Calculated properties

## Ga₄Ge₄TeS₃ in Pm
LDA results
excess enthalpy over a mechanical mixture of R3̄m GaGeTe and R3̄m GaGeS: 8.897 meV/atom